DFT results

Crystal	Functional	Remark	Highest Γ-point phonon frequency [cm^-1]
perovskite GdO₃V	PBEsol+U	without LO-TO splitting	644